Computed values

We ran DFT-r2SCAN on an O atom (bonded to 1 In, 1 Ga and 2 Zn; 3.21 Å from the defect) at an O vacancy (charge +2; the missing O was bonded to 2 Ga and 1 Zn; nearest metals Ga at 2.1 Å, Zn at 2.2 Å, Ga at 2.6 Å, Zn at 3.0 Å and In at 3.2 Å) in amorphous-phase InGaZnO₄ (remark: such values missed their lab check; a learned potential made the glass) and found that its ¹⁷O quadrupolar coupling constant C_Q is -2.82 MHz and its asymmetry ηQ of the quadrupole coupling tensor is 0.30.